Computed values

Q: What does LAK on r2SCAN geometries give for the 96 O atoms in a-InGaZnO4 model prepared by cooling at 3 K/ps (defect-free, quenched sample 2) (remark: such values missed their lab check; a learned potential made the glass)?
A: The mean absolute ¹⁷O NQCC (C_Q) over all O nuclei is 3.59 MHz, the ¹⁷O QCC C_Q (mean magnitude over the 54 oxygen atoms coordinated to 3 metal centers) is 4.42 MHz and the ¹⁷O QCC C_Q (mean magnitude over the 42 oxygen atoms coordinated to 4 metal centers) is 2.53 MHz.